MoO6Sr3 (#148); r²SCAN; density ρ: 5.08 g cm⁻³; formation energy ΔE_cp relative to the most competing phases: 33 meV atom⁻¹; cohesive energy per atom: 5.65 eV atom⁻¹